Simulation summary

formula, space group, theory, net magnetic moment μ [μB/atom], experiment
B4 Co11 Gd3, "P6/mmm, No. 191", r2SCAN, 0.6, saturation moment per atom = 0.605 μB
MnFeO(BO3), Pnma, r²SCAN+U, 0.0, -
GdCrCl6, C2, r²SCAN+U+rVV10, 0.5, -
Cs3 K2 O6 U1, "C2/m, No. 12", r2SCAN, 0.1, -
Ba1 Cu1 Lu2 O5, "Pnma, No. 62", r2SCAN, 0.0, -
Fe1 Ir2 Mn1 Ta2 Zn2, "P-4m2, No. 115", r2SCAN, 0.2, -
Ir5 V1 W4, "P4/mmm, No. 123", r2SCAN, 0.0, -
Fe4Ni15Al, P4/mmm, r2SCAN, 1.1, -